DFT results

According to r2SCANh, of the electrons alone, at long wavelengths, GaAl₂As₃ [Cc, no. 9] has a linear birefringence of 0.003 and an optical refractive index of 2.953.
At the r2SCANh, of the electrons alone, at long wavelengths level, RaW₃O₁₀ [P2₁/c, no. 14] shows a linear birefringence of 0.165 and an optical refractive index of 1.953.
At the r2SCAN, of the electrons alone, at long wavelengths level, Mg₂Ta₂O₇ [C2/m, no. 12] shows a linear birefringence of 0.108 and an optical refractive index of 1.821.
At the HSE06, on the structure from r2SCAN+U, of the electrons alone, at long wavelengths level, Cu₃TiO₄ [P2/m, no. 10] shows a linear birefringence of 0.282 and an optical refractive index of 2.421.
At the r2SCAN0, of the electrons alone, at long wavelengths level, cesium hexafluorohafnate (Cs₂HfF₆) [P3̄m1, no. 164] shows a linear birefringence of 0.021 and an optical refractive index of 1.464.
At the r2SCANh, of the electrons alone, at long wavelengths level, calcium metagermanate wollastonite [P1̄, no. 2] shows a linear birefringence of 0.025 and an optical refractive index of 1.689.
At the HSE06, on the structure from r2SCAN+U, of the electrons alone, at long wavelengths level, Gd₂WO₆ [P2₁2₁2₁, no. 19] shows a linear birefringence of 0.029 and an optical refractive index of 2.041.
At the r2SCAN, of the electrons alone, at long wavelengths level, Zn₄V₂O₉ [P2₁, no. 4] shows a linear birefringence of 0.048 and an optical refractive index of 2.066.
According to r2SCAN, of the electrons alone, at long wavelengths, Cu₂ZnSiSe₂S₂ [C2, no. 5] has a linear birefringence of 0.095 and an optical refractive index of 2.735.
At the r2SCAN, of the electrons alone, at long wavelengths level, Cd₅OS₄ [Cmc2₁, no. 36] shows a linear birefringence of 0.018 and an optical refractive index of 2.366.
At the r2SCANh, of the electrons alone, at long wavelengths level, potassium ditungstate (K₂W₂O₇) [P2₁/c, no. 14] shows a linear birefringence of 0.232 and an optical refractive index of 1.904.
At the r2SCAN0, of the electrons alone, at long wavelengths level, LuMoO₄ [P1̄, no. 2] shows a linear birefringence of 0.441 and an optical refractive index of 2.156.
According to r2SCANh, of the electrons alone, at long wavelengths, Zr₃GeO₈ [I4̄2m, no. 121] has a linear birefringence of 0.078 and an optical refractive index of 2.133.
According to r2SCANh, of the electrons alone, at long wavelengths, P2Te3O11 [P21/c] has a linear birefringence of 0.109 and an optical refractive index of 1.891.
According to r2SCAN, of the electrons alone, at long wavelengths, BaY₂ZnO₅ [I4/mcm, no. 140] has a linear birefringence of 0.005 and an optical refractive index of 2.072.
According to r2SCAN, of the electrons alone, at long wavelengths, GeSiSe₃ [P2₁/c, no. 14] has a linear birefringence of 0.361 and an optical refractive index of 2.771.
According to HSEsol, of the electrons alone, at long wavelengths, Zn₂GeS₄ [I4̄, no. 82] has a linear birefringence of 0.001 and an optical refractive index of 2.351.
According to r2SCAN0, of the electrons alone, at long wavelengths, Al₂Ge₂O₇ [C2/c, no. 15] has a linear birefringence of 0.019 and an optical refractive index of 1.665.
In the lab, MgGeO3 (phase not stated) shows a refractive index of 1.759 (at 589 nm, greatest principal value). According to r2SCANh, of the electrons alone, at long wavelengths, magnesium metagermanate ilmenite has a linear birefringence of 0.077 and an optical refractive index of 1.810.
At the r2SCAN, of the electrons alone, at long wavelengths level, copper tantalum selenide (Cu₃TaSe₄) [I4̄2m, no. 121] shows a linear birefringence of 0.090 and an optical refractive index of 3.539.
According to r2SCANh, of the electrons alone, at long wavelengths, CuMg2InSe4 [I-42m] has a linear birefringence of 0.079 and an optical refractive index of 2.398.
At the r2SCANh, of the electrons alone, at long wavelengths level, tetragonal barium molybdate shows a linear birefringence of 0.006 and an optical refractive index of 1.807.
At the HSE06, on the structure from r2SCAN+U, of the electrons alone, at long wavelengths level, LaMo₂O₆ [P2₁, no. 4] shows a linear birefringence of 0.437 and an optical refractive index of 2.265.
At the B3LYP, of the electrons alone, at long wavelengths level, Cu₂GaAlSe₂S₂ [C2, no. 5] shows a linear birefringence of 0.017 and an optical refractive index of 2.520.
According to HSE06, of the electrons alone, at long wavelengths, trirutile zinc antimonate has a linear birefringence of 0.087 and an optical refractive index of 1.982.
According to r2SCANh, of the electrons alone, at long wavelengths, Ti₃GeO₈ [P2/m, no. 10] has a linear birefringence of 0.261 and an optical refractive index of 2.377.
According to r2SCAN, of the electrons alone, at long wavelengths, ScAl₃N₄ [Cm, no. 8] has a linear birefringence of 0.051 and an optical refractive index of 2.193.
According to HSE06, of the electrons alone, at long wavelengths, Zn₂HfO₄ [C2/m, no. 12] has a linear birefringence of 0.079 and an optical refractive index of 1.895.
According to r2SCANh, of the electrons alone, at long wavelengths, Ca2LaTaO6 [Pc] has a linear birefringence of 0.038 and an optical refractive index of 1.982.
Measurements on MgGa2O4 (spinel, Fd-3m) find a refractive index of 2 (single crystal, at 300 nm, ellipsometry). According to r2SCAN, of the electrons alone, at long wavelengths, inverse spinel magnesium gallate [P4₁22, no. 91] has a linear birefringence of 0.001 and an optical refractive index of 1.888.
According to HSE06, of the electrons alone, at long wavelengths, NdCu₃S₃ [P3̄1m, no. 162] has a linear birefringence of 0.178 and an optical refractive index of 2.773.
According to PBE0, of the electrons alone, at long wavelengths, X2-type Dy₂SiO₅ has a linear birefringence of 0.023 and an optical refractive index of 1.781.